Simulation summary

methyl-terminated amorphous SiO<sub>2</sub> with residual OH (2.8 Si-CH<sub>3</sub> and 1.4 OH per nm²), a model of SiOCH, reaction [C4H6O2]H* + RuO4 → [C4H6O2]ORuO2(OH)* at a full inhibitor layer of butanoic acid (bound by nPrCOOH + OH* → C4H7O2* + H2O; 0.7 per nm²), 1.45 nm² cell; optB88-vdW//r2SCAN+rVV10 (remark: not checked against measurements; one patch of a glass that a learned potential made; the slab may have a lower form); transition-state energy (relative to the separated reactants): 0.56 eV; activation barrier (from the adsorbed state): 1.01 eV; reaction energy (from the separated reactants to the adsorbed products): -0.85 eV